Within r2SCAN, AlAsIn₂Sb₂ (Imm2) (+1.2% biaxial strain in the (100) plane) is found to have a lattice parameter a of 4.382 angstrom, a unit-cell parameter b of 13.50 angstrom, a unit cell dimension c of 6.330 angstrom, a D_calc of 5.099 g cm⁻³, a mean nearest-neighbor separation of 2.640 angstrom and a minimum first-shell distance around Al of 2.553 angstrom.
FeGeRh (P6̄2m) (+2.25% shear strain between [11-20] and [1-100]) was studied in PBEsol, where its magnetic moment equals 0.95 μB/atom.
Within AM05, O₆Pb₂SnTi (P4/mmm) (remark: doubtful: it includes the strain energy of another functional's geometry) is found to have a formation energy per atom of -1.81 eV per atom.
Within HSE06@PBE, HfO₄Sn (Cmmm) (-1.5% uniaxial strain along [010]) is found to have a theoretical minimum direct band gap of 3.947 eV.